DFT results

Calculations on La2Pd3Si3 (Pmmn) with DFT-r2SCAN yield a mean atoms-in-molecules (AIM) basin volume for La of 21.4 Å3, a mean atoms-in-molecules (AIM) basin volume for Pd of 20.7 Å3 and a mean atoms-in-molecules (AIM) basin volume for Si of 17.8 Å3.

With DFT-r2SCAN, we obtain for Mn5Pd4Au (P4/mmm) a mean atoms-in-molecules (AIM) basin volume for Mn of 11.5 Å3, a mean atoms-in-molecules (AIM) basin volume for Pd of 18.1 Å3 and a mean atoms-in-molecules (AIM) basin volume for Au of 20.4 Å3.

Calculations on Sr6PdP2N (P21/c) with r2SCAN+rVV10 yield a mean atoms-in-molecules (AIM) basin volume for Sr of 21.8 Å3, a mean atoms-in-molecules (AIM) basin volume for Pd of 43.9 Å3, a mean atoms-in-molecules (AIM) basin volume for P of 44.9 Å3 and a mean atoms-in-molecules (AIM) basin volume for N of 23.0 Å3.

Calculations on Hg2Sn3S8 (C2/m) with r2SCAN+rVV10 yield a mean atoms-in-molecules (AIM) basin volume for Hg of 23.5 Å3, a mean atoms-in-molecules (AIM) basin volume for Sn of 14.8 Å3 and a mean atoms-in-molecules (AIM) basin volume for S of 26.1 Å3.